DFT results

## orthorhombic TiSi<sub>2</sub> (Fddd), V_Si–Br complex, Br coordinated by 5 Ti and 9 Si
r²SCAN results
nearest Br–Ti separation: 2.55 Å
nearest Br–Si separation: 2.80 Å
d(Br–V_Si) with the vacancy at the nearest ideal Si site: 0.04 Å

## rhombohedral TiBr<sub>3</sub> (R-3)
rev-vdW-DF2 results
remark: has imaginary modes; open d shells are described poorly without a U
nearest Br–Ti separation: 2.575 Å